Computed values

When the reaction CCCHC(O)CO* → CCCHC(C)O* + O* on Rh(100) is calculated with rev-vdW-DF2, the C-O separation at the saddle point for the dissociating bond is 2.04 Å, the imaginary frequency of the transition state (magnitude, rigid slab) is 374 cm-1, the q_Bader(ads) at the TS is -1.35 e and the zero-point energy contribution to the forward activation barrier is -0.05 eV.